r2SCAN+rVV10//rev-vdW-DF2 gives the reaction Ir(acac)(CO)2(g) + SiH2Cl2(g) → IrSi(s) + CH3C(O)CHCCH2(g) + 1/2 CO2(g) + 3/2 CO(g) + 2 HCl(g) + 1/2 H2O(g) (acac: acetylacetonate) (remark: this method missed its lab check, putting depositions too far uphill) an electronic energy of reaction of 2.92 eV, a Gibbs free energy of reaction at 200 °C and 1 bar partial pressure of each gas of 0.22 eV, a Gibbs free energy of reaction at 300 °C and 1 bar partial pressure of each gas of -0.29 eV and a Gibbs free energy of reaction at 400 °C and 1 bar partial pressure of each gas of -0.80 eV.
r2SCAN+rVV10//rev-vdW-DF2 predicts that the reaction 13/15 Al3Ta(s) + TaCl5(g) → 5/3 AlCl3(s) + 14/15 Ta2Al(s) (remark: this method missed its lab check, putting depositions too far uphill) has an electronic energy of reaction of -2.96 eV, a Gibbs free energy of reaction at 200 °C and 1 bar partial pressure of each gas of -1.84 eV, a Gibbs free energy of reaction at 300 °C and 1 bar partial pressure of each gas of -1.63 eV and a Gibbs free energy of reaction at 400 °C and 1 bar partial pressure of each gas of -1.41 eV.
r2SCAN+rVV10//rev-vdW-DF2 gives the reaction Mo(N(CH3)2)4(g) + 8/3 AlH3(N(CH3)3)(g) → Mo(s) + 8/3 AlH2(N(CH3)2)(g) + 8/3 N(CH3)3(g) + HN(CH3)2(g) + 1/2 H2(g) + 1/6 N2(g) + 2/3 CH4(g) (remark: this method missed its lab check, putting depositions too far uphill) an electronic energy of reaction of -0.38 eV, a Gibbs free energy of reaction at 200 °C and 1 bar partial pressure of each gas of -3.29 eV, a Gibbs free energy of reaction at 300 °C and 1 bar partial pressure of each gas of -3.87 eV and a Gibbs free energy of reaction at 400 °C and 1 bar partial pressure of each gas of -4.45 eV.
r2SCAN+rVV10//rev-vdW-DF2 gives the reaction HCOOH(g) → 3/4 CO2(g) + 1/4 CH4(g) + 1/2 H2O(g) (remark: not checked against measurements) an electronic energy of reaction of -0.51 eV, a Gibbs free energy of reaction at 200 °C and 1 bar partial pressure of each gas of -0.81 eV, a Gibbs free energy of reaction at 300 °C and 1 bar partial pressure of each gas of -0.87 eV and a Gibbs free energy of reaction at 400 °C and 1 bar partial pressure of each gas of -0.93 eV.
optB88-vdW//rev-vdW-DF2 gives the reaction Ru(MeCp)2(g) + 32/3 H2(g) → Ru(s) + 19/6 C2H4(g) + 17/3 CH4(g) (remark: this method missed its lab check, putting depositions too far uphill) an electronic energy of reaction of -5.55 eV, a Gibbs free energy of reaction at 200 °C and 1 bar partial pressure of each gas of -3.27 eV, a Gibbs free energy of reaction at 300 °C and 1 bar partial pressure of each gas of -3.11 eV and a Gibbs free energy of reaction at 400 °C and 1 bar partial pressure of each gas of -2.91 eV.
optB88-vdW//rev-vdW-DF2 gives the reaction TiCpCl3(g) + 7/2 SiH3N(CH3)2(g) → TiSi2(s) + 7/2 CH3NCH2(g) + 3/2 SiCl2(g) + 5/2 C2H4(g) + 9/2 H2(g) (remark: this method missed its lab check, putting depositions too far uphill) an electronic energy of reaction of 7.97 eV, a Gibbs free energy of reaction at 200 °C and 1 bar partial pressure of each gas of 2.50 eV, a Gibbs free energy of reaction at 300 °C and 1 bar partial pressure of each gas of 1.49 eV and a Gibbs free energy of reaction at 400 °C and 1 bar partial pressure of each gas of 0.47 eV.
r2SCAN+rVV10//rev-vdW-DF2 predicts that the deposition reaction Mo(C6H6)2 + 2 SiCl4 + 4 H2 → MoSi2 + 2 C6H6 + 8 HCl (solid MoSi2, all other species gaseous) (remark: this method missed its lab check, putting depositions too far uphill) has an electronic energy of reaction of 3.32 eV, a Gibbs free energy of reaction at 200 °C and 1 bar partial pressure of each gas of 1.02 eV, a Gibbs free energy of reaction at 300 °C and 1 bar partial pressure of each gas of 0.53 eV and a Gibbs free energy of reaction at 400 °C and 1 bar partial pressure of each gas of 0.05 eV.
RPBE//rev-vdW-DF2 predicts that the reaction 2 Ni(Me-amd)2(g) + SiH4(g) → Ni2Si(s) + 2 HMe-amd(g) + 2 CH3NCCH2(g) + 2 CH2NH(g) + 2 H2(g) (HMe-amd: N,N'-dimethylacetamidine, Me-amd: N,N'-dimethylacetamidinate) (remark: this method missed its lab check, putting depositions too far uphill) has an electronic energy of reaction of 0.56 eV, a Gibbs free energy of reaction at 200 °C and 1 bar partial pressure of each gas of -3.42 eV, a Gibbs free energy of reaction at 300 °C and 1 bar partial pressure of each gas of -4.17 eV and a Gibbs free energy of reaction at 400 °C and 1 bar partial pressure of each gas of -4.93 eV.
RPBE//rev-vdW-DF2 gives the reaction Ti(N(CH3)2)4(g) + 3/2 [Al(N(CH3)2)3]2(g) → Al3Ti(s) + 13 CH3NCH2(g) + 13/2 H2(g) (remark: this method missed its lab check, putting depositions too far uphill) an electronic energy of reaction of 15.76 eV, a Gibbs free energy of reaction at 200 °C and 1 bar partial pressure of each gas of 1.08 eV, a Gibbs free energy of reaction at 300 °C and 1 bar partial pressure of each gas of -1.48 eV and a Gibbs free energy of reaction at 400 °C and 1 bar partial pressure of each gas of -4.06 eV.
RPBE//rev-vdW-DF2 predicts that the reaction 1/2 [RhCl(PF3)2]2(g) + 1/3 NH3(g) → Rh(s) + 2 PF3(g) + 1/6 N2(g) + HCl(g) (remark: this method missed its lab check, putting depositions too far uphill) has an electronic energy of reaction of 1.18 eV, a Gibbs free energy of reaction at 200 °C and 1 bar partial pressure of each gas of -0.79 eV, a Gibbs free energy of reaction at 300 °C and 1 bar partial pressure of each gas of -1.14 eV and a Gibbs free energy of reaction at 400 °C and 1 bar partial pressure of each gas of -1.49 eV.
RPBE//rev-vdW-DF2 predicts that the reaction Ru(C6H6)(chd)(g) + 1/2 Si2H6(g) → RuSi(s) + 2 C6H6(g) + 5/2 H2(g) (chd: 1,3-cyclohexadiene) (remark: this method missed its lab check, putting depositions too far uphill) has an electronic energy of reaction of -2.60 eV, a Gibbs free energy of reaction at 200 °C and 1 bar partial pressure of each gas of -4.63 eV, a Gibbs free energy of reaction at 300 °C and 1 bar partial pressure of each gas of -5.00 eV and a Gibbs free energy of reaction at 400 °C and 1 bar partial pressure of each gas of -5.36 eV.
RPBE//rev-vdW-DF2 predicts that the reaction NbCl5(g) + 13/4 SiH3N(CH3)2(g) → NbSi2(s) + 5/4 SiCl4(g) + 13/4 CH3NCH2(g) + 13/2 H2(g) (remark: this method missed its lab check, putting depositions too far uphill) has an electronic energy of reaction of 2.12 eV, a Gibbs free energy of reaction at 200 °C and 1 bar partial pressure of each gas of -2.36 eV, a Gibbs free energy of reaction at 300 °C and 1 bar partial pressure of each gas of -3.14 eV and a Gibbs free energy of reaction at 400 °C and 1 bar partial pressure of each gas of -3.92 eV.
RPBE//rev-vdW-DF2 gives the reaction IrCp(CO)2(g) + 5 NH3(g) → Ir(s) + 5 HCN(g) + 2 CO(g) + 15/2 H2(g) (remark: this method missed its lab check, putting depositions too far uphill) an electronic energy of reaction of 10.74 eV, a Gibbs free energy of reaction at 200 °C and 1 bar partial pressure of each gas of 3.41 eV, a Gibbs free energy of reaction at 300 °C and 1 bar partial pressure of each gas of 2.26 eV and a Gibbs free energy of reaction at 400 °C and 1 bar partial pressure of each gas of 1.10 eV.
RPBE//rev-vdW-DF2 gives the reaction 3 RuSi(s) + Ru(acac)2(CO)2(g) → 3 SiO2(s) + 4 Ru(s) + 17/2 C(s) + 7/2 CH4(g) (acac: acetylacetonate) (remark: this method missed its lab check, putting depositions too far uphill) an electronic energy of reaction of -11.25 eV, a Gibbs free energy of reaction at 200 °C and 1 bar partial pressure of each gas of -11.94 eV, a Gibbs free energy of reaction at 300 °C and 1 bar partial pressure of each gas of -12.04 eV and a Gibbs free energy of reaction at 400 °C and 1 bar partial pressure of each gas of -12.13 eV.
RPBE//rev-vdW-DF2 predicts that the reaction 2 TaI5(g) + 11 [Al(CH3)2Cl]2(g) → Ta2Al(s) + 10 Al(CH3)2I(g) + 11 Al(CH3)Cl2(g) + 13 CH3(g) (remark: this method missed its lab check, putting depositions too far uphill) has an electronic energy of reaction of 29.00 eV, a Gibbs free energy of reaction at 200 °C and 1 bar partial pressure of each gas of 10.45 eV, a Gibbs free energy of reaction at 300 °C and 1 bar partial pressure of each gas of 7.00 eV and a Gibbs free energy of reaction at 400 °C and 1 bar partial pressure of each gas of 3.60 eV.
RPBE//rev-vdW-DF2 gives the reaction Cu(P(CH3)3)(acac)(g) + 3/2 [AlI3]2(g) + 7/2 H2(g) → CuAl2(s) + Al(acac)I2(g) + P(CH3)3(g) + 7 HI(g) (acac: acetylacetonate) (remark: this method missed its lab check, putting depositions too far uphill) an electronic energy of reaction of 4.65 eV, a Gibbs free energy of reaction at 200 °C and 1 bar partial pressure of each gas of 2.32 eV, a Gibbs free energy of reaction at 300 °C and 1 bar partial pressure of each gas of 1.89 eV and a Gibbs free energy of reaction at 400 °C and 1 bar partial pressure of each gas of 1.48 eV.
r2SCAN+rVV10//rev-vdW-DF2 gives the reaction Ru(dmbd)(CO)3(g) + 2 [Al(CH3)2Cl]2(g) → RuAl2(s) + 2 Al(CH3)Cl2(g) + dmbd(g) + 3 CO(g) + 6 CH3(g) (dmbd: 2,3-dimethylbutadiene) (remark: this method missed its lab check, putting depositions too far uphill) an electronic energy of reaction of 13.76 eV, a Gibbs free energy of reaction at 200 °C and 1 bar partial pressure of each gas of 6.63 eV, a Gibbs free energy of reaction at 300 °C and 1 bar partial pressure of each gas of 5.33 eV and a Gibbs free energy of reaction at 400 °C and 1 bar partial pressure of each gas of 4.04 eV.
r2SCAN+rVV10//rev-vdW-DF2 predicts that the reaction 9 CoSi2(s) + Co(tmeda)Cl2(g) → 1/2 Si3N4(s) + 10 CoSi(s) + 6 SiC(s) + 1/2 SiCl4(g) + 8 H2(g) (tmeda: tetramethylethylenediamine) (remark: this method missed its lab check, putting depositions too far uphill) has an electronic energy of reaction of -4.93 eV, a Gibbs free energy of reaction at 200 °C and 1 bar partial pressure of each gas of -10.39 eV, a Gibbs free energy of reaction at 300 °C and 1 bar partial pressure of each gas of -11.16 eV and a Gibbs free energy of reaction at 400 °C and 1 bar partial pressure of each gas of -11.93 eV.
RPBE//rev-vdW-DF2 gives the reaction CoH(PF3)4(g) + 2 SiH2I2(g) → CoSi(s) + SiI4(g) + 4 PF3(g) + 5/2 H2(g) (remark: this method missed its lab check, putting depositions too far uphill) an electronic energy of reaction of 0.46 eV, a Gibbs free energy of reaction at 200 °C and 1 bar partial pressure of each gas of -2.80 eV, a Gibbs free energy of reaction at 300 °C and 1 bar partial pressure of each gas of -3.40 eV and a Gibbs free energy of reaction at 400 °C and 1 bar partial pressure of each gas of -4.00 eV.
r2SCAN+rVV10//rev-vdW-DF2 predicts that the reaction TaF5(g) + 5/2 [AlH(CH3)2]2(g) → Ta(s) + 1/2 Al(CH3)3(g) + 4 Al(CH3)2F(g) + 1/2 Al(CH3)F2(g) + 5/2 H2(g) (remark: this method missed its lab check, putting depositions too far uphill) has an electronic energy of reaction of 0.30 eV, a Gibbs free energy of reaction at 200 °C and 1 bar partial pressure of each gas of -2.80 eV, a Gibbs free energy of reaction at 300 °C and 1 bar partial pressure of each gas of -3.41 eV and a Gibbs free energy of reaction at 400 °C and 1 bar partial pressure of each gas of -4.01 eV.
optB88-vdW//rev-vdW-DF2 predicts that the reaction 1/2 [Cu(iPr-amd)]2(g) + 2 Al(C2H5)3(g) → CuAl(s) + Al(iPr-amd)(C2H5)2(g) + 4 C2H4(g) + 2 H2(g) (iPr-amd: N,N'-diisopropylacetamidinate) (remark: this method missed its lab check, putting depositions too far uphill) has an electronic energy of reaction of 1.05 eV, a Gibbs free energy of reaction at 200 °C and 1 bar partial pressure of each gas of -2.22 eV, a Gibbs free energy of reaction at 300 °C and 1 bar partial pressure of each gas of -2.79 eV and a Gibbs free energy of reaction at 400 °C and 1 bar partial pressure of each gas of -3.36 eV.
RPBE//rev-vdW-DF2 gives the reaction Ru(tmm)(CO)3(g) + 6 Al(C2H5)3(g) → RuAl6(s) + CH3C(CH2)CH3(g) + 10 C2H4(g) + 8 C2H6(g) + 3 CO(g) (tmm: trimethylenemethane) (remark: this method missed its lab check, putting depositions too far uphill) an electronic energy of reaction of -0.10 eV, a Gibbs free energy of reaction at 200 °C and 1 bar partial pressure of each gas of -9.84 eV, a Gibbs free energy of reaction at 300 °C and 1 bar partial pressure of each gas of -11.73 eV and a Gibbs free energy of reaction at 400 °C and 1 bar partial pressure of each gas of -13.57 eV.
optB88-vdW//rev-vdW-DF2 gives the reaction Rh(CH2CHCH2)(CO)2(g) → Rh(s) + 11/4 C(s) + CO2(g) + 5/4 CH4(g) (remark: this method missed its lab check, putting depositions too far uphill) an electronic energy of reaction of -2.92 eV, a Gibbs free energy of reaction at 200 °C and 1 bar partial pressure of each gas of -3.33 eV, a Gibbs free energy of reaction at 300 °C and 1 bar partial pressure of each gas of -3.41 eV and a Gibbs free energy of reaction at 400 °C and 1 bar partial pressure of each gas of -3.49 eV.
rev-vdW-DF2 gives the reaction 3 Ir(EtCp)(cod)(g) + 5 SiH4(g) → Ir3Si5(s) + 3 cyclo[C(CHCH3)CHCHCHCH](g) + 3 CHCCCH(g) + 6 C2H2(g) + 41/2 H2(g) (cod: 1,5-cyclooctadiene) (remark: this method missed its lab check, putting depositions too far uphill) an electronic energy of reaction of 26.43 eV, a Gibbs free energy of reaction at 200 °C and 1 bar partial pressure of each gas of 5.66 eV, a Gibbs free energy of reaction at 300 °C and 1 bar partial pressure of each gas of 2.07 eV and a Gibbs free energy of reaction at 400 °C and 1 bar partial pressure of each gas of -1.59 eV.